AM05 predicts that Zn6S3Te2Se (C2) has a hole mass (harmonic mean over directions) of 0.297 m_e and an energy of mixing from Zn2STe and Zn2SSe in the P-4m2 structure of 3.580 meV/atom. MACE-MPA-0 (machine-learned potential) predicts that La3YCo4 intermetallic (Imm2) has a volume of 21.9 Å³/atom.